Crystal; Symmetry; Method; V/N [Å^3/atom]
MgY2Rh; P4/mmm; LDA; 22.5